compound	space group	functional	volume [Å³/atom]
Fe₆CoSi	R-3m	r²SCAN	11.5